TiCuGe [I4/mmm]
functional: r2SCAN+rVV10
D_calc: 7.12 g/cc
energy relative to competing phases: -38 meV/atom
cohesive energy: 4.87 eV/atom
electronic density of states at the Fermi level N(E_F): 0.31 per eV per atom